Crystal  Symmetry  System  Functional  Energy relative to the unstrained cell [meV/atom]  Uniaxial stress, positive in tension [GPa]
Mg$_3$ZnSi$_2$O$_8$  Cm, no. 8  ε_[001] = +1%, uniaxial  rigid-ion Morse (force field)  0.710  2.443